{"formula": "F2 on unpassivated, bare Pd(111)", "case": "coverage 0.95 per nm², reacted: split into 2 × F (on Pd), 1 F-F bond opened", "xc": "RPBE", "remark": "the same calculation in r2SCAN+rVV10 missed its lab check", "reactive adsorption energy from the gas (negative if exothermic) [eV]": -3.80}
{"formula": "(101)-oriented alpha-cristobalite SiO2 with a silanol number of 4.9 OH/nm2 (all single silanols)", "case": "reaction O-AlMeCl* + H2O2 → O-AlCl(OMe)* + H2O (oxidant's insertion; following O-H* + AlMe2Cl → O-AlMeCl* + CH4; the grafted Al is bonded to one O and one OH of the surface), periodic cell with a 1.63 nm² cross section", "xc": "r2SCAN+rVV10", "remark": "not checked against measurements; a higher saddle may lie on the way", "ΔE‡ relative to the adsorbed reactants [eV]": 1.15, "ETS relative to the separated reactants [eV]": 0.23, "reverse activation energy relative to the adsorbed products [eV]": 4.65}
{"formula": "one Ti adatom on strained Ni(111) (εxx = εyy = +1.5%)", "xc": "r2SCAN+rVV10", "remark": "this method missed its lab check on metal adatoms", "ΔE_ads from the free atom (negative = exothermic) [eV]": -4.953}
{"formula": "bond scission in Mo(C6H6)(CO)3* to give Mo(C6H6)(CO)2* and CO* on Mo(110) with a pre-existing NH adlayer of density 9.1 nm⁻²", "case": "simulation cell of 1.75 nm² in the surface plane", "xc": "harmonic transition-state theory on rev-vdW-DF2", "remark": "this method missed its lab check on clean surfaces' barriers; the barrier may be too high, as the path starts above the reactants' lowest state; counts from the reactant's rearranged layer; the top may be too high, as its layer is in a higher form than the reactant's; may be too fast, as any rise to the separated fragments isn't counted", "log10 γ (reaction probability per gas-phase collision with the surface, no blocking by the layer, 300 °C)": 0.0}
{"formula": "bare non-crystalline Al2O3", "case": "C atom (bonded to 2 H, C and S) of intact adsorbed EtSH, surface coverage 0.90 nm⁻²", "xc": "r2SCAN ΔSCF on r2SCAN+rVV10 geometries", "remark": "its lab check passed, but had no case like this; one small patch, and a learned potential made the glass; at best metastable, as a reacted form is lower", "C 1s binding energy (referenced to the vacuum level of the adsorbate-free surface, calibrated to one measured line) [eV]": 291.85}
{"formula": "clean GaAs(001)-c(4×4)α", "case": "reaction Si2H6(g) → SiH3* + SiH3* (dissociative adsorption; SiH3 goes to the Ga atom and SiH3 to the As atom) at the two atoms of one dimer (bare Ga and bare As), the dimer is the middle one of its block, 1.28 nm² cell", "xc": "r2SCAN+rVV10", "remark": "not checked against measurements", "E_ads of the unreacted molecule (negative = bound) [eV]": -0.54, "product energy referenced to the separated reactants [eV]": -0.90}
{"formula": "amorphous SiO2 on single-layer MoS2", "case": "Si atom (bonded to 4 O at 1.58 to 1.80 Å; 2.7 Å from the defect's centre; 3.8 Å into the amorphous SiO2 from the interface) at an O vacancy (charge +2; 1.8 Å into the amorphous SiO2 from the interface) in a stack", "xc": "HSE06 ΔSCF on HSE06+D3(BJ) geometries", "remark": "atoms' shifts narrowly missed their lab check; one small model of the interface; includes a wider rearrangement of the stack; the frozen core made Si's shifts 12% too large in test molecules", "Si 2p core-level shift relative to the same atom in the defect-free structure [eV]": 2.16}
{"formula": "amorphous indium gallium zinc oxide with an atomic ratio of In:Ga:Zn = 4:1:1", "case": "O atom (neighbours In at 2.23 Å (which has 6 O), In at 2.23 Å (6 O), In at 2.23 Å (6 O)), pristine structure from quench run 7, 1 eV line broadening, absolute energy scale set by the measured peak of ZnO", "xc": "r2SCAN with half a core hole", "remark": "not checked against measurements; a learned potential made the glass", "O K-edge XAS peak cross-section (1st of 3 peaks) [Mb]": 1.08, "peak absorption cross section at the oxygen K edge (2nd peak out of 3) [Mb]": 0.94, "maximum cross-section of the 3rd of 3 peaks in the O K-edge absorption spectrum [Mb]": 0.85}
{"formula": "polar orthorhombic (Pca21) HfO2 with Na on 6.25% of the cation sites and compensating vacancies on 4.69% of the O sites", "case": "stress-free, one quasi-random Hf30Na2O61 cell, lowest unconstrained path found for polarization reversal in 32 formula units", "xc": "HSE06 on r2SCAN+rVV10 geometries", "computed VBM–CBM gap (at the transition state) [eV]": 5.71}
{"formula": "4H-SiC", "sg": "P63mc", "case": "Be on Si's site next to Mg on Si's site, on the hexagonal site of Si and the hexagonal site of Si, net spin 1 μB at charge -1 and 0 μB at charge -2, in a metastable form at charge -2", "xc": "HSE06", "remark": "the spin is unsure; such values missed their lab check", "E(q = -1, Req of q = -2) − E(q = -1, Req of q = -1) [eV]": 0.35, "mean number of phonons emitted (Huang–Rhys factor) on relaxing in charge state -1 from the charge -2 geometry": 5.2, "energy of the effective phonon mode at charge -1, 1D configuration coordinate for the -1/-2 transition [meV]": 57, "E(q = -2, Req of q = -1) − E(q = -2, Req of q = -2) [eV]": 0.41, "mean number of phonons emitted (Huang–Rhys factor) on relaxing in charge state -2 from the charge -1 geometry": 5.8, "energy of the effective phonon mode at charge -2, 1D configuration coordinate for the -1/-2 transition [meV]": 64}
{"formula": "cubic cadmium telluride", "case": "tellurium–cadmium divacancy (V_Te–V_Cd), defect charge of +2", "xc": "r²SCAN", "remark": "such values missed their lab check, which had only other elements", "initial-state Te 3d core-level binding-energy shift relative to the perfect crystal, averaged over 2 atoms 3.1 Å from the defect center [eV]": 0.95, "defect-induced change in the 3d binding energy of one tellurium atom 3.3 Å from the center of the defect (initial-state model, relative to the perfect crystal) [eV]": -0.08, "initial-state Cd 3d core-level binding-energy shift relative to the perfect crystal, averaged over 3 atoms 4.2 Å from the defect center [eV]": 0.85, "initial-state Cd 3d core-level binding energy shift relative to the pristine crystal, averaged over 2 atoms at 4.8 Å from the defect center (lower value of 2 inequivalent site types at that distance) [eV]": 0.26, "average initial-state Cd 3d core-level shift (CLS, binding-energy scale) from pristine bulk for 2 atoms in the shell 4.8 Å from the defect center, higher in value of the shell's 2 environments [eV]": 0.42, "initial-state Te 3d core-level binding-energy shift relative to the perfect crystal (single atom 4.9 Å from the defect center, lower value of the 2 inequivalent sites at that distance) [eV]": 0.55}
{"formula": "rocksalt SrO with 2 Sr replaced by Be in a supercell of 16 formula units", "case": "1 SQS cell, unstressed, sp. gr. P-1, apc ≤ bpc ≤ cpc, monodomain, 0 K, const. strain", "xc": "PBEsol", "remark": "the same calculation in r2SCAN+rVV10 missed its lab check", "smallest principal static dielectric constant εs,min": 14.8, "middle eigenvalue of ε_static": 15.6, "maximum static dielectric eigenvalue ε_max": 16.7}
{"formula": "one Nb atom on freestanding single-layer graphene hosting a DV(555-777) defect", "case": "at its adsorption site", "xc": "r2SCAN+rVV10", "QTAIM charge of Nb [e]": 1.29, "Hirshfeld moment on Nb [μ_B]": 1.40, "total magnetic moment [μ_B]": 1, "shortest Nb–C distance d_min [Å]": 2.24}
{"formula": "a Si dangling bond (backed by two Si and one O) near the interface of Al-doped HfO2/SiO2 on Si(001)", "case": "0.4 Å into the Si from interface 4, the lower (001) face of Si against SiO2, total charge 0, reaction: Si• + H2 → Si-H + H", "xc": "r2SCAN+rVV10", "remark": "one path at one site in one model; an end point may not be fully relaxed; the same calculation in HSE06 missed its lab check", "ΔE_rxn (separated reactants → separated products) [eV]": 0.98}
{"formula": "Pt(CH2CHCH2)2 + GeH4 → PtH(CH2CHCH2) + GeH3CH2CHCH2 (gas-phase ligand exchange)", "xc": "CCSD(T)//ωB97X-D3(BJ)", "remark": "not checked against measurements", "ΔrH(298 K) [kJ mol⁻¹]": 122.8}
{"formula": "Si(100)-(2×1), with one OH and one H on each dimer, and every OH on the same side of the row", "case": "F atom (in F2Si; bonded to Si; one of 2 alike) of reacted SiF2 (turned into F2HOSi (with OH from the slab, on Si)), coverage 0.85 per nm²", "xc": "HSE06 ΔSCF on r2SCAN+rVV10 geometries", "remark": "its lab check passed, but had no case like this; the surface is metastable, as it has a lower form; other products may be lower", "F 1s binding energy (referenced to the vacuum level of the adsorbate-free surface, calibrated to one measured line) [eV]": 690.70}